Simulation summary

Task: estimate the ωB97X-D3(BJ) result for gaseous SCl3⁺ (singlet, cation of: sulfur trichloride).
Answer: distance from central S to ligand Cl 1.958 angstrom and θ_Cl-S-Cl 104 deg